First-principles data

At the DFT (r2SCAN) level, the (010) surface of MgGeN2 (P21/c) (9.8 Å film) shows a surface formation energy of 1.57 J/m^2.
At the r²SCAN+rVV10 level, RhFeTi₄(110) surface (No. 123) (6.4 Å slab) shows a surface formation energy of 2.49 J/m^2.
According to r²SCAN+rVV10, PtCa₂O₄(100) surface (No. 55) (14.3 Å slab) has a surface formation energy of 2.23 J/m^2.
At the vdW-DF3-opt2 level, the (100) surface of MgTaGe (P4/nmm) (11.9 Å film) (remark: doubtful: it includes the strain energy of another functional's geometry) shows a surface formation energy of 1.78 J/m^2.